Calculations on Rh(PF$_{3}$)$_{4}$* → Rh(PF$_{3}$)$_{3}$* + PF$_{3}$* on Si-terminated RhSi(011) (MnP-type, b < a < c) with optB88-vdW//rev-vdW-DF2 (remark: the same calculation in rev-vdW-DF2 missed its lab check; no saddle, as the path falls straight to the products) yield an energy of the highest point on the proposed path relative to the adsorbed reactant of 0.08 eV.

Calculations on bond scission in adsorbed C$_{2}$H$_{2}$ to give 2 CH* on Pt(111) with RPBE//rev-vdW-DF2 (remark: no saddle, as the path falls straight to the products) yield an energy of the highest point on the proposed path relative to the adsorbed reactant of 0.95 eV and an energy of the highest point on the proposed path relative to the gas-phase reactant of -0.96 eV.

Calculations on MoBr$_{4}$* dissociation to MoBr$_{3}$* + Br* on Br/Mo(110) with an initial coverage of 5.3 Br atoms/nm² (in-plane cell area 1.12 nm²) with optB88-vdW//rev-vdW-DF2 (remark: the same calculation in rev-vdW-DF2 missed its lab check on clean surfaces' barriers; it may split as it lands; the barrier may be too high, as the path starts above the reactants' lowest state; no saddle, and the path may rise further) yield an energy of the highest point on the proposed path relative to the adsorbed reactant of 0.51 eV.

With RPBE//rev-vdW-DF2, we obtain for the reaction Cu(acac)2* → Cu(acac)* + acac* on Al-terminated θ-CuAl2(001) precovered with 1.6 CH3CH(CH2)CH3 per nm² (1.83 nm² cell, acac: acetylacetonate) (remark: a bond is so stretched that an adsorbate may be little more than its pieces; the layer rearranges into a lower form than its reference; a pose with a barely broken bond is lower; an adsorbed state may be short-lived; it may split as it lands; the surface itself rearranges; counts from the reactant's rearranged layer; no saddle, as the path falls straight to the products) an energy of the highest point on the proposed path relative to the adsorbed reactant of 0.16 eV.

With r²SCAN+rVV10//rev-vdW-DF2, we obtain for the reaction Mo(CO)6* → Mo(CO)5* + CO* on Si-terminated tetragonal MoSi2(112) precovered with 15.7 Si per nm² (in-plane cell area 1.65 nm²) (remark: the same calculation in rev-vdW-DF2 missed its lab check on clean surfaces' barriers; the surface itself rearranges; the layer rearranges into a lower form than its reference; the barrier may be far too high, as the path may not begin at the reactant's lowest pose; the search may have missed a lower arrangement of the layer; the layer is metastable; the barrier may be far too high, as the top wasn't joined to the reactant; no saddle, as the path falls straight to the products) an energy of the highest point on the proposed path relative to the adsorbed reactant of 0.43 eV and a height of the proposed path's energy maximum above the individually adsorbed products of 0.82 eV.

With RPBE//rev-vdW-DF2, we obtain for Al(CH$_{2}$CHCH$_{2}$)(CH$_{3}$)(a) → Al(CH$_{3}$)(a) + CH$_{2}$CHCH$_{2}$(a), NiAl(110), Al/Ni termination (remark: no saddle was found on the path) an energy of the highest point on the proposed path relative to the adsorbed reactant of 0.46 eV.

With r²SCAN+rVV10//rev-vdW-DF2, we obtain for the reaction Al(C2H5)(EtCp)* → Al(EtCp)* + C2H5* on Al/Ir-terminated IrAl(110) (remark: the same calculation in rev-vdW-DF2 missed its lab check; a much lower path may exist; no saddle was found on the path) an energy of the highest point on the proposed path relative to the adsorbed reactant of 1.23 eV.

With optB88-vdW//rev-vdW-DF2, we obtain for the surface reaction Co(CH$_{2}$CHCH$_{2}$)(CO)$_{2}$_ads → Co(CH$_{2}$CHCH$_{2}$)(CO)_ads + CO_ads on CoSi$_{2}$(111), Si termination (remark: the same calculation in rev-vdW-DF2 missed its lab check; no saddle, as the path falls straight to the products) an energy of the highest point on the proposed path relative to the adsorbed reactant of 0.28 eV.

With r²SCAN+rVV10//rev-vdW-DF2, we obtain for H atom transfer from adsorbed SiH$_{2}$I$_{2}$ to the Si-terminated NbSi$_{2}$(10$\bar{1}$2) surface, leaving SiHI$_{2}$* (remark: the same calculation in rev-vdW-DF2 missed its lab check; an adsorbate has partly split; it probably has a faster way to split; no saddle, as the path falls straight to the products; further bonds break past the saddle) an energy of the highest point on the proposed path relative to the adsorbed reactant of 0.21 eV.

Calculations on RhH(PF$_{3}$)$_{2}$(a) → RhH(PF$_{3}$)(a) + PF$_{3}$(a), RhAl(110), Al/Rh termination with optB88-vdW//rev-vdW-DF2 (remark: the same calculation in rev-vdW-DF2 missed its lab check; no saddle, as the path falls straight to the products) yield an energy of the highest point on the proposed path relative to the adsorbed reactant of 0.66 eV.

With RPBE//rev-vdW-DF2, we obtain for the surface reaction O$_{2}$(ad) → 2 O(ad) on Ru(0001) with coadsorbed acetylacetonate (acac) at 2.5 nm⁻² (1.59 nm² cell, acac: acetylacetonate) (remark: an adsorbed state may be short-lived; the barrier may be far too high, as the top wasn't joined to the reactant; no saddle, as the path falls straight to the products; the top lies below the separated reactants or products) an energy of the highest point on the proposed path relative to the adsorbed reactant of -0.12 eV.

With r²SCAN+rVV10//rev-vdW-DF2, we obtain for Cl atom transfer from adsorbed Al(CH$_{3}$)BrCl to the Al-terminated Al$_{3}$Ta(110) surface, leaving Al(CH$_{3}$)Br* (remark: the same calculation in rev-vdW-DF2 missed its lab check; no saddle was found on the path; the top lies below the separated reactants or products) an energy of the highest point on the proposed path relative to the adsorbed reactant of 0.41 eV and an energy of the highest point on the proposed path relative to the gas-phase reactant of -1.77 eV.

With RPBE//rev-vdW-DF2, we obtain for bond cleavage in TaF$_{5}$* yielding TaF$_{4}$* + F* on ε-TaN(10$\bar{1}$1) terminated by N atoms (remark: no saddle was found on the path) an energy of the highest point on the proposed path relative to the adsorbed reactant of 0.02 eV and an energy of the highest point on the proposed path relative to the gas-phase reactant of -2.02 eV.

With rev-vdW-DF2, we obtain for Hf(NH)Cl$_{3}$* → Hf(HCl)NCl$_{2}$* on Hf/N-terminated HfN(100) (remark: this method missed its lab check; the program warned about an electronic state; probably too high; no saddle, and the path may rise further) an energy of the highest point on the proposed path relative to the adsorbed reactant of 3.15 eV.

With rev-vdW-DF2, we obtain for CH$_{3}$C(CH$_{2}$)CH$_{3}$ ligand transfer from adsorbed Ti(CH$_{3}$C(CH$_{2}$)CH$_{3}$)Br$_{3}$ to the Al-terminated γ-TiAl(110) surface to leave adsorbed TiBr$_{3}$ (remark: this method missed its lab check; the barrier may be far too high, as the path may not begin at the reactant's lowest pose; no saddle, as the path falls straight to the products) an energy of the highest point on the proposed path relative to the adsorbed reactant of 0.29 eV.

Calculations on Cl atom transfer from adsorbed MoCl$_{3}$ to the Si-terminated Mo$_{3}$Si(110) surface, leaving MoCl$_{2}$* with rev-vdW-DF2 (remark: this method missed its lab check; no saddle was found on the path) yield an energy of the highest point on the proposed path relative to the adsorbed reactant of 0.20 eV.